Computed values

Calculations on the etch step (*O)2(*S)SiF + HF(g) + NH3(g) → (*O)(*S)SiF2 + *OH + NH3(g) (HF breaking the Si-O back bond, with NH3 as the proton's relay; S in place of one of the site's O neighbours) on α-cristobalite SiO2(101) with 4.9 Q3 silanols per nm² (1.63 nm² cell) with rev-vdW-DF2//r2SCAN+rVV10 (remark: not checked against measurements) yield a reaction energy (from the separated reactants to the separated products) of 0.12 eV and a reaction energy (from the separated reactants to the separated products, at the best site found) of -0.26 eV.

Calculations on loss of one Cl atom from adsorbed AlCl2I to the surface, forming AlClI* and Cl*, on Al-terminated NiAl(100) with RPBE//rev-vdW-DF2 (remark: this method puts whole depositions too far uphill) yield a reaction energy (each species adsorbed separately) of -0.10 eV.

Calculations on the reaction SiH2Cl2* → SiH2Cl* + Cl* on Ni/Si-terminated NiSi(111) precovered with 6.9 Cl per nm² (1.16 nm² cell) with r2SCAN+rVV10//rev-vdW-DF2 (remark: not checked against measurements; the layer rearranges into a higher form than its reference, and a lower one may exist) yield a reaction energy (each species adsorbed separately) of -0.12 eV.

With rev-vdW-DF2//r2SCAN+rVV10, we obtain for the etch step (*N)2SiF2 + HF(g) → (*N)SiF3 + *NH (HF breaking the Si-N back bond, with a neighbouring group of the surface as the proton's relay; once the site has reacted with 1 HF) on non-crystalline Si3N4 with surface concentrations [NH2] = 4.3 nm⁻² and [NH] = 4.3 nm⁻² (at the Si that starts bonded to F at 1.59, F at 1.61, N at 1.73 and N at 1.75 Å, whose 1.73 Å bond breaks, 1.16 nm² cell) (remark: not checked against measurements; its edge-sharing tetrahedra may be unusually reactive; one patch of a glass that a learned potential made; one site of one small amorphous model; the surface is metastable, as it has a lower form) a reaction energy (from the separated reactants to the product) of -0.05 eV.

Calculations on the reaction N2O* → NO* + N* on Ir(111) precovered with 1.9 (MeCp) per nm² (1.61 nm² cell) with rev-vdW-DF2 (remark: not checked against measurements) yield a reaction energy (each species adsorbed separately) of -1.07 eV.

With rev-vdW-DF2//r2SCAN+rVV10, we obtain for the reaction NMe2* → NMe* + CH3* (ligand's decomposition on a metal; following HNMe2 → NMe2* + H) on bare Cu(111) (0.88 nm² cell) (remark: not checked against measurements) a reaction energy of 0.46 eV and a reaction energy (to the product, at the best site found) of 0.42 eV.

With PBE0-D3(BJ) on r2SCAN+rVV10 geometries, we obtain for the reaction Al-O + H2 → Al-H + H-O of one molecule with one Al-O bond in amorphous LaAlO3 (at one 1.71 Å bond picked for a low product, with the attacked Al bonded to 4 O, and the leaving O to 1 Al and 2 La at angles of 128° and 130° to the bond) (remark: the same calculation in r2SCAN+rVV10 missed its lab check on reaction energies; a learned potential made the glass; other bonds change too; the search is unsure in glasses with a metal; the molecule splits at another bond first; the attacked bond doesn't fully break) a reaction energy (from the free gas and the empty glass, negative if favourable) of -0.22 eV.

Calculations on the reaction CO* → C* + O* on Mo(110) precovered with 8.9 Cl per nm² (1.12 nm² cell) with optB88-vdW//rev-vdW-DF2 (remark: not checked against measurements; the surface itself rearranges; the layer rearranges into a higher form than its reference, and a lower one may exist) yield a reaction energy (each species adsorbed separately) of -1.44 eV.

Calculations on the reaction Si-N + HCl → Si-Cl + H-N of one molecule with one Si-N bond in vitreous Hf2Si2O5N2 (lowest found in a search over such bonds) with PBE0-D3(BJ) on r2SCAN+rVV10 geometries (remark: the same calculation in r2SCAN+rVV10 missed its lab check on reaction energies; a learned potential made the glass; the search is unsure in glasses with a metal) yield a reaction energy (from the free gas and the empty glass, negative if favourable) of -1.29 eV.

Calculations on the etch step (*Si)SiCl3 → *SiCl + SiCl2(g) (SiCl2 leaving; once the site has reacted with 2 Cl2) on Si0.5Ge0.5(100)-2×1 with one Cl saturating the dangling bond of each dimer atom (at the Si that starts bonded to Cl at 2.05, Cl at 2.05, Cl at 2.06 and Si at 2.46 Å, whose 2.06 Å bond breaks, whose 2.46 Å bond breaks, 1.22 nm² cell) with HSE06-D3(BJ)//r2SCAN+rVV10 with a ωB97M-V cluster correction (remark: not checked against measurements; includes the strain of a crowded layer; may include the relief of strain in an etched pit; one random arrangement of the alloy) yield a reaction energy (to the adsorbed products, before desorption) of 0.55 eV.

Calculations on the reaction CO* → C* + O* on Si-terminated HfSi(210) (axes b < c < a) with RPBE//rev-vdW-DF2 (remark: not checked against measurements; the surface itself rearranges) yield a reaction energy (each species adsorbed separately) of -0.64 eV.

With optB88-vdW//rev-vdW-DF2, we obtain for the CH3CH2CH2CH3* → CH3CH2CH2CH2* + H* step on the (001) face of Al/Cu-terminated η2-CuAl, indexed with b < c < a (remark: not checked against measurements) a reaction energy (each species adsorbed separately) of -0.11 eV.

Calculations on the reaction B-N + H2S → B-SH + H-N of one molecule with one B-N bond in sp²-bonded amorphous BN (lowest found in a search over such bonds) with PBE0-D3(BJ) on r2SCAN+rVV10 geometries (remark: the same calculation in r2SCAN+rVV10 missed its lab check on reaction energies; the glass is a bond-switching model) yield a reaction energy (from the free gas and the empty glass, negative if favourable) of -2.15 eV.

With rev-vdW-DF2 on r2SCAN+rVV10 geometries, we obtain for the reaction Ge-Se + NH3 → Ge-NH2 + H-Se of one molecule with one Ge-Se bond in vitreous GeSe2 (at one 2.4 Å bond picked for a low transition state, with the attacked Ge bonded to 4 Se, and the leaving Se to 2 Ge at an angle of 79° to the bond) (remark: the same calculation in r2SCAN+rVV10 missed its lab check on reaction energies; a learned potential made the glass) a reaction energy (from the free gas and the empty glass, negative if favourable) of 0.20 eV.

Calculations on the reaction SiBr3Cl* → SiBr3* + Cl* on Si-terminated hexagonal MoSi2(10-11) with RPBE//rev-vdW-DF2 (remark: not checked against measurements; the surface itself rearranges) yield a reaction energy (each species adsorbed separately) of -0.21 eV.

Calculations on the reaction Zn-O + HF → Zn-F + H-O of one molecule with one Zn-O bond in vitreous ZnSnO3 (at one 1.99 Å bond picked as typical, with the attacked Zn bonded to 4 O, and the leaving O to 4 Zn at angles of 90°, 109° and 113° to the bond) with rev-vdW-DF2 on r2SCAN+rVV10 geometries (remark: the same calculation in r2SCAN+rVV10 missed its lab check on reaction energies; a learned potential made the glass; other bonds change too; the search is unsure in glasses with a metal; the molecule falls apart with no barrier) yield a reaction energy (from the free gas and the empty glass, negative if favourable) of 0.32 eV.